IrMgSn (Pnma) | r2SCAN | resistivity times mean free path along worst axis: 41.8 ×10⁻¹⁶ Ω m²
C4Hf3Nb (Cmmm) | r2SCAN | resistivity times mean free path along worst axis: 14.9 ×10⁻¹⁶ Ω m²
YZnAl3 (I4mm) | r2SCAN | resistivity times mean free path along worst axis: 20.7 ×10⁻¹⁶ Ω m²
Mg7Zn2 (P-3m1) | r2SCAN | resistivity times mean free path along worst axis: 11.6 ×10⁻¹⁶ Ω m²
Ga2Rh (Pnma) | r2SCAN | resistivity times mean free path along worst axis: 46.8 ×10⁻¹⁶ Ω m²
Ag3Ga2Mg (Cmmm) | r2SCAN | resistivity times mean free path along worst axis: 11.0 ×10⁻¹⁶ Ω m²
InNi2Sn (Pmm2) | r2SCAN | resistivity times mean free path along worst axis: 23.3 ×10⁻¹⁶ Ω m²
MgSn3 (I4/mmm) | r2SCAN | resistivity times mean free path along worst axis: 9.79 ×10⁻¹⁶ Ω m²
Ba8AuZn2 (C2/m) | r2SCAN | resistivity times mean free path along worst axis: 77.3 ×10⁻¹⁶ Ω m² | spin polarisation of current: -8 %
Nb2Ru3Zn2 (C2/m) | r2SCAN | resistivity times mean free path along worst axis: 26.4 ×10⁻¹⁶ Ω m²
MgCu5In2 (P4/mmm) | r2SCAN | resistivity times mean free path along worst axis: 10.8 ×10⁻¹⁶ Ω m²
IrLa5Ru2 (I4/mcm) | r2SCAN | resistivity times mean free path along worst axis: 24.9 ×10⁻¹⁶ Ω m²
Co2TiY (P4/mmm) | r2SCAN | resistivity times mean free path along worst axis: 25.1 ×10⁻¹⁶ Ω m²
Ni2PdZn8 (Cmmm) | r2SCAN | resistivity times mean free path along worst axis: 10.5 ×10⁻¹⁶ Ω m²
Mg3In3Sn2 (Pmmm) | r2SCAN | resistivity times mean free path along worst axis: 11.2 ×10⁻¹⁶ Ω m²
Co5Cr (Cm) | r2SCAN | resistivity times mean free path along worst axis: 12.5 ×10⁻¹⁶ Ω m² | spin polarisation of current: -4 %
BiSc4SeTe2 (P2/m) | r2SCAN | resistivity times mean free path along worst axis: 30.7 ×10⁻¹⁶ Ω m²
AsCoSn (P2_1/c) | r2SCAN | resistivity times mean free path along worst axis: 34.3 ×10⁻¹⁶ Ω m²
AgBa2Si (Amm2) | r2SCAN | resistivity times mean free path along worst axis: 88.5 ×10⁻¹⁶ Ω m² | spin polarisation of current: -5 %
D019 AlZr3 | r2SCAN | resistivity times mean free path along worst axis: 31.1 ×10⁻¹⁶ Ω m²
Hf3P2Sb2Zr (P3m1) | r2SCAN | resistivity times mean free path along worst axis: 52.2 ×10⁻¹⁶ Ω m²
B4Gd2Ir3Ru2 (Fmmm) | r2SCAN | resistivity times mean free path along worst axis: 20.5 ×10⁻¹⁶ Ω m² | spin polarisation of current: 10 %
In2MgPd8 (C2/m) | r2SCAN | resistivity times mean free path along worst axis: 17.4 ×10⁻¹⁶ Ω m²
MgNiZr2 (P4mm) | r2SCAN | resistivity times mean free path along worst axis: 16.5 ×10⁻¹⁶ Ω m²